At the TASK level, C4H4N8 in P21/c (at 6 gigapascals) shows an average electron effective mass of 1.31 mₑ. According to DFT (PBEsol), Ba2 Cu1 Pt1 in R3m ((0001)-plane biaxial strain: -2.25%) has an electronic density of states near the Fermi level (within about 0.2 eV) of 0.972 states/eV per atom, a mean Fermi speed of 2.792 10⁵ m/s, a ΔE vs. the undeformed cell of 9.166 meV per atom and a ⟨σ_∥⟩ (tension positive) of -1.774 GPa. According to DFT-LDA, C3H20Cl2N2O5Pt in P-1 (at 2 gigapascals) has a computed minimum vertical band gap of 1.987 eV. At the MACE-MPA-0 (machine-learned potential) level, Hf7AlC2N2 in Pmm2 shows a volume per atom of 15.3 A^3/atom. According to HSE06 hybrid DFT, Ir2 Pb5 in C2/c has a computed E_gap of 0.00 eV. At the r2SCAN meta-GGA level, zinc metasilicate in Pnma (at the lattice parameters of ZnGeO3) shows an average electron effective mass of 0.27 mₑ. At the r2SCAN meta-GGA level, Mg1 Mo2 O8 Zn1 in P2 (+0.75% [010]/[001] shear strain) shows a mean NN distance of 1.856 angstrom, a shortest Mo–X distance (X in the first shell) of 1.776 angstrom and a longest Mo–neighbour distance in the first coordination sphere of 1.893 angstrom. At the AM05 level, pyrite-type germanium oxide shows a compression modulus of 256 GPa. In experiments on GeO2 (rutile, P42/mnm), the bulk modulus is 257.6 GPa (ultrasonics).